DFT results

Compound  Space group  Functional  Result
F$_{6}$K$_{2}$NaNi  I4/mmm  r²SCAN+U  average volume per atom 14 Å3/atom
TlLaTe2  R-3m  HSE06  computed minimum direct band gap 2.18 eV